Simulation summary

- C10H15Br2Cl3O (space group P21): r²SCAN+rVV10 elastic constant (C46) 1.3 GPa